{"compound": "polar orthorhombic (Pca21) Hf₀.₅Zr₀.₅O₂ with Be on 3.12% of the cation sites and compensating vacancies on 1.56% of the O sites", "system": "(001) layer, -2% biaxial strain, one quasi-random Zr₁₆Hf₁₅BeO₆₃ structure, lowest polarization-inversion path found with no constraint on the path, 32 formula units", "method": "DFT-PBEsol", "remark": "not checked against measurements", "polarization switching barrier [meV per formula unit]": 25.3}
{"compound": "Sc/H co-substituted polar orthorhombic HfO₂, Sc at 6.25% of the cation sublattice and H at 3.12% of the anion sublattice", "system": "cell relaxed to zero stress, single Hf₃₀Sc₂O₆₂H₂ SQS, all units switched together via the tetragonal structure", "method": "DFT (LDA)", "remark": "not checked against measurements", "polarization switching barrier [meV per formula unit]": 71.8, "energy of the polarization-reversed state with respect to the starting state, for a fixed dopant arrangement [meV per formula unit]": 6.0, "switched charge density along c divided by two (Ps) [μC cm⁻²]": 54.2}
{"compound": "polar orthorhombic (Pca21) Hf₀.₅Zr₀.₅O₂ with Sc on 12.5% of the cation sites and compensating vacancies on 3.12% of the O sites", "system": "(001) layer, 0% biaxial strain, one quasi-random Hf₁₄Zr₁₄Sc₄O₆₂ structure, lowest polarization-inversion path found with no constraint on the path, 32 formula units", "method": "DFT (LDA)", "remark": "not checked against measurements", "polarization switching barrier [meV per formula unit]": 16.8}
{"compound": "wurtzite-structure GaN containing 16.7 at.% beryllium and 16.7 at.% germanium relative to total cations", "system": "zero stress, single Ga₃₂Be₈Ge₈N₄₈ SQS, lowest-energy unconstrained switching path found, 48 f.u. reversed", "method": "DFT-r2SCAN", "remark": "not checked against measurements", "polarization switching barrier [meV per formula unit]": 97.5}
{"compound": "polar orthorhombic (Pca21) HfO2 with Sc on 6.25% of the cation sites and compensating vacancies on 1.56% of the O sites", "system": "(111) film at -2% biaxial strain, one quasi-random Hf30Sc2O63 cell, uniform polarization reversal with oxygen crossing the cation planes, through Pbcm", "method": "r²SCAN+rVV10", "remark": "not checked against measurements", "polarization switching barrier [meV per formula unit]": 149.7, "energy of the polarization-reversed state with respect to the starting state, for a fixed dopant arrangement [meV per formula unit]": 7.6, "switched charge density along c divided by two (Ps) [μC cm⁻²]": 66.5, "spontaneous polarization in the film thickness direction [μC cm⁻²]": 39.6}
{"compound": "polar Pca2₁ phase of ZrO₂ with 3.12 cat.% Sr and 6.25 cat.% Ta", "system": "stress-free, single Zr₂₉Ta₂SrO₆₄ special quasirandom structure, collective polarization reversal through the Pbcm intermediate with oxygen crossing the cation planes", "method": "DFT-PBEsol", "remark": "not checked against measurements", "polarization switching barrier [meV per formula unit]": 128.4, "energy of the polarization-reversed state with respect to the starting state, for a fixed dopant arrangement [meV per formula unit]": 0.2, "switched charge density along c divided by two (Ps) [μC cm⁻²]": 66.2}
{"compound": "polar Pca2₁ phase of ZrO₂ with 6.25 cat.% Mg and 12.5 cat.% Ta", "system": "cell relaxed to zero stress, single Zr₂₆Ta₄Mg₂O₆₄ SQS, all units switched together via the tetragonal structure", "method": "DFT-PBEsol", "remark": "not checked against measurements", "polarization switching barrier [meV per formula unit]": 38.5, "energy of the polarization-reversed state with respect to the starting state, for a fixed dopant arrangement [meV per formula unit]": -6.0, "switched charge density along c divided by two (Ps) [μC cm⁻²]": 52.8}
{"compound": "ZrO₂:Ce (Pca2₁, Ce on 6.25% of cation sites)", "system": "(111) film with εxx = εyy = +1% in the film plane, one Zr₃₀Ce₂O₆₄ SQS supercell, homogeneous reversal via space group Pbcm, O atoms traversing the cation planes", "method": "DFT-r2SCAN", "remark": "not checked against measurements", "polarization switching barrier [meV per formula unit]": 150.9, "energy of the polarization-reversed state with respect to the starting state, for a fixed dopant arrangement [meV per formula unit]": -2.8, "switched charge density along c divided by two (Ps) [μC cm⁻²]": 71.5}
{"compound": "polar orthorhombic (Pca21) ZrO₂", "system": "(101) film, +1% biaxial strain, lowest-barrier unconstrained switching path found, 32 f.u.", "method": "DFT (LDA)", "remark": "not checked against measurements; its saddle is one of uniform reversal", "polarization switching barrier [meV per formula unit]": 34.2}
{"compound": "polar orthorhombic Hf₀.₅Zr₀.₅O₂ (No. 29) with 3.12% of the anions replaced by N and 1.56% of the O sites vacant to balance charge", "system": "(111)-oriented film at -2% epitaxial strain, biaxial, one Hf₁₆Zr₁₆O₆₁N₂ special quasirandom structure, uniform switching through the t-phase", "method": "HSE06 on r²SCAN+rVV10 geometries", "remark": "not checked against measurements; the tetragonal structure is distorted", "polarization switching barrier [meV per formula unit]": 40.4}
{"compound": "wurtzite-structure Al₀.₇₅Sc₀.₂₅N with 6.25% cation-site occupancy by zirconium and 2.08% charge-compensating metal-site vacancies", "system": "(0001) layer, -1% biaxial strain, one quasi-random Al₃₂Sc₁₂Zr₃N₄₈ structure, lowest polarization-inversion path found with no constraint on the path, 48 formula units", "method": "HSE06 on r²SCAN+rVV10 geometries", "remark": "not checked against measurements", "polarization switching barrier [meV per formula unit]": 61.1}
{"compound": "polar Pca2₁ phase of HfO₂ with 3.12 cat.% Sc and 3.12 cat.% V", "system": "cell relaxed to zero stress, single Hf₃₀ScVO₆₄ SQS, all units switched together via the tetragonal structure", "method": "r²SCAN+rVV10", "remark": "not checked against measurements", "polarization switching barrier [meV per formula unit]": 57.9, "energy of the polarization-reversed state with respect to the starting state, for a fixed dopant arrangement [meV per formula unit]": -1.1, "switched charge density along c divided by two (Ps) [μC cm⁻²]": 50.3}